Simulation summary

| compound | symmetry | system | theory | remark | result | experimental value |
|---|---|---|---|---|---|---|
| LuAgV4O12 | P-1 | neutral native vanadium interstitial, 36 atoms per supercell | B3LYP | - | calculated HOMO-LUMO gap 1.468 eV; total spin moment per cell 5 μB; largest single-site spin moment (m_max) 0.852 μB | - |
| MoSSe | P3m1 | two-dimensional crystal, N = 2 layers | PBE+D3(BJ) | - | cleavage energy Ecl 0.6 J/m^2 | - |
| MoCoNi3Si7 | R3m | - | DFT-r2SCAN | - | lattice parameter a 3.780 Å; c-axis lattice parameter 38.46 Å | - |
| Sc2AlInN4(010) surface | Cm | 7.8-Å-thick slab | BLYP | - | EA 3.0 eV | - |
| NiCu5(010) surface | C2/m | 5.4-Å-thick slab | DFT-PBEsol | - | work function φ 4.8 eV | - |
| K2AlF5 | P4/mmm | neutral K interstitial, 32-atom cell, from the pure elements | DFT (LDA) | doubtful: it includes the strain energy of another functional's geometry | E_f 0.8 eV | - |
| manganosite (manganese monoxide) | - | - | DFT-PBE | not the ground state | density of electronic states g(E) within roughly 0.2 eV on either side of the Fermi level 0.448 states/eV per atom; average Fermi velocity 3.435 10⁵ m/s; spin polarization around the Fermi energy 42.89 %; largest single-site spin moment (m_max) 4.332 μB | ordered moment = 4.58 μB (for Mn) |
| monoclinic silver(I) carbonate(001) surface | - | 9.8-Å-thick slab | DFT-PBEsol | - | E_vac − E_VBM 6.1 eV | - |
| niobium monocarbide (NbC) | F-43m | (110) surface, 10.2-Å-thick slab | DFT-PBEsol | - | work function φ 3.9 eV | NbC (Fm-3m): work function = 4.02 eV (298 K) |
| ThRu2Ge2 | I4/mmm | (100) surface, 8.5 Å film | r2SCAN+D3(BJ)+SOC | doubtful: it includes the strain energy of another functional's geometry | surface energy 2.3 J/m^2 | - |
| Ge2TiSiN4O2 | P1 | C(N) center (site 2 of 4), with 8.33% carbon | DFT-PBEsol | - | total spin moment per cell 0.999 μB; largest single-site spin moment (m_max) 0.354 μB | - |
| 4H(b)-tantalum diselenide | - | two-dimensional crystal, N = 4 layers | PBE+D3(BJ) | - | mean nearest-neighbour distance 2.595 Å; vertical height h between the lowest and highest atoms 21.75 Å; average spacing between adjacent layers 6.132 Å | - |
| platinum dibismuthide (PtBi2) | I4/mmm | (100) surface, 6.8-Å-thick slab | DFT-PBE | doubtful: it includes the strain energy of another functional's geometry | surface energy 0.8 J/m^2 | - |
| Sn2SSe | Pmc2_1 | two-dimensional crystal, 1L | DFT (LDA) | - | me* 0.13 m_0 | - |
| TaMoN2(10-10) surface | P-3m1 | 5.0-Å-thick slab | DFT-PBEsol | - | work function φ 4.7 eV | - |
| MnP-type NiSi | Pnma | (100) surface, 5.1 Å film | AM05 | - | density of electronic states g(E) within roughly 0.2 eV on either side of the Fermi level 0.729 states/eV per atom | - |
| vanadium dioxide(B) | - | (001) surface, 6.2-Å-thick slab | DFT-PBE | - | net spin moment 0.3 μ_B/atom | - |
| Al3PAs2 | I-4m2 | neutral V(P) center, 30 atoms per supercell | MS2 | - | calculated maximum gap around the Fermi energy 1.314 eV; calculated HOMO-LUMO gap 0.000 eV | - |
| Hf2NbN3(001) surface | Immm | 14.2-Å-thick slab | revPBE | - | work function φ 2.8 eV | - |
| ReSTe | R3m | two-dimensional crystal, 1L | PBE+D3(BJ) | - | density of electronic states g(E) within roughly 0.2 eV on either side of the Fermi level 0.749 states/eV per atom | - |
| TiSi2-type titanium digermanide(001) surface | - | 4.4-Å-thick slab | MACE-MPA-0 (machine-learned potential) | - | surface energy 1.3 J/m^2 | - |
| 2H-silicon carbide(10-10) surface | - | H-passivated thin film, t = 13.3 Å | DFT (LDA) | - | EA 2.6 eV | - |
| ZnInAl3 | P-1 | - | DFT-PBEsol | - | mean interatomic distance between indium and its 12 nearest neighbouring atoms 2.998 Å | - |
| InGaAl2N4 | Pm | - | PET-OMAD-S (machine-learned potential) | - | B0 173 GPa | - |